bare Rh(111), surface Rh atom (bonded to 9 Rh, and to B of the adsorbate; level with the adsorbate-free surface's top heavy atom; one of 2 alike) beside reacted BCl3 (split into BCl2 (on Rh) and Cl (on Rh)), coverage 1.01 per nm²
functional: r²SCAN+rVV10
remark: other products may be lower
shortest bond length Rh-Rh: 2.65 Å
longest bond length Rh-Rh: 2.73 Å
bond length Rh-B (to the adsorbate): 2.07 Å